monoclinic NbWO2Cl4 (space group Cm) by r2SCAN+rVV10 => plasma frequency anisotropy ω_p,max/ω_p,mid 6.9
monoclinic LaLuBiO2 (space group C2/m) by r2SCAN+rVV10 => plasma frequency anisotropy ω_p,max/ω_p,mid 19.0